Calculated properties

Q: What does r²SCAN+U give for CuBeCoO3 (No. 160)?
A: The shear modulus is 92 GPa and the Young's modulus is 241 GPa.

Task: estimate the r²SCAN+D4 result for the (1-11) surface of (BF3)(SOF2)(CF4)2 (No. 1).
Answer: surface energy 0.06 J/m²